DFT results

B3LYP-D4/C-PCM with no outer waters run on [PO₄]3- in aqueous media, singlet with a tetrahedral ligand arrangement finished: r(P-oxo) = 1.558 Å